Calculated properties

Within r2SCAN meta-GGA, Ag3TeS (R-3) is found to have a computed band gap of 0.00 eV.
AgNa2SbCl6 (R3) was studied in HSE06 hybrid DFT, where its computed band gap equals 3.38 eV.
Sn3RaBr8 (R-3m) was studied in HSE06 hybrid DFT, where its computed band gap equals 2.66 eV.
Within HSE06 hybrid DFT, Sr2AgPtO6 (P21/c) is found to have a computed band gap of 0.16 eV.
Within HSE06 hybrid DFT, ZnMgTe2 (Pna21) is found to have a computed band gap of 2.84 eV.
Mn3CoRh12 (P4/mmm) was studied in r2SCAN meta-GGA, where its computed band gap equals 0.00 eV.
Within r²SCAN+rVV10, WO2Br2 (Cc) is found to have a computed band gap of 1.43 eV.
Within HSE06 hybrid DFT, Hg2TlKF8 (P2/m) is found to have a computed band gap of 3.33 eV.
Within HSE06 hybrid DFT, C12H16O7 (P-1) is found to have a computed band gap of 5.12 eV.
Sn2AsP (R-3m) was studied in r2SCAN meta-GGA, where its computed band gap equals 0.00 eV.
Within HSE06 hybrid DFT, TcCaCl6 (C2/m) is found to have a computed band gap of 3.14 eV.
AuAgMgBa2 (P4/nmm) was studied in r2SCAN meta-GGA, where its computed band gap equals 0.00 eV.